Simulation summary

tetragonal CaGe₂MgNi [I4̄m2]
functional: DFT (r2SCAN)
absorption of a small sphere in water (400 to 700 nm): 17 μm²/μm³
absorption of a small sphere in water (700 to 1350 nm): 9.7 μm²/μm³

CrZrO4 [P1]
functional: r2SCAN+U shifted to the HSE06 gap
refractive index at 589 nm (at 31° from c): 2.39
refractive index at 589 nm (at 10° from b): 2.51
refractive index at 589 nm (at 33° from a): 2.57